## V_O + N near the interface of a-SiO₂ on a-InGaZnO₄, 1.3 angstroms inside the InGaZnO₄ (amorphous) from interface 1
DFT-r2SCAN results
remark: one site in one model; a metastable level in HSE06; the glass itself may hold the carrier; the passivant doesn't stay bonded at the defect; includes a wider rearrangement of the stack; an unsure charge correction; the same calculation in HSE06 missed its lab check
(+5/+4) charge transition level above the a-InGaZnO₄ VBM: 0.92 eV